Calculated properties

Compound & Symmetry & Theory & Result \\
\hline
monoclinic TiSi₅O₁₂ & C2, monoclinic & r2SCAN meta-GGA & high-frequency relative permittivity 2.58; lowest Γ-point optical vibrational wavenumber 46 cm^-1; frequency of the highest optical mode at the Γ point (LO–TO splitting included) 1225 cm^-1 \\
rhombohedral KScTi₂O₆ & R-3, rhombohedral & PBE0 & high-frequency relative permittivity 3.30; lowest Γ-point optical vibrational wavenumber 80 cm^-1; frequency of the highest optical mode at the Γ point (LO–TO splitting included) 770 cm^-1 \\
rhombohedral CaBiFeTiO₆ & R3, rhombohedral & HSE06, on the structure from r²SCAN+U & high-frequency relative permittivity 5.68 \\
triclinic Rb₄Re₂O₉ & P1, triclinic & r2SCAN meta-GGA & high-frequency relative permittivity 2.59; lowest Γ-point optical vibrational wavenumber 40 cm^-1; frequency of the highest optical mode at the Γ point (LO–TO splitting included) 926 cm^-1 \\